ordered Sn₂Cd₀.₅Hg₀.₅SeTe₂ in C2 by DFT-LDA (remark: doubtful: it includes the strain energy of another functional's geometry) => energy relative to the composition-weighted average of Sn₂HgSeTe₂ and Sn₂CdSeTe₂ in their Imm2 forms 1.862 meV atom⁻¹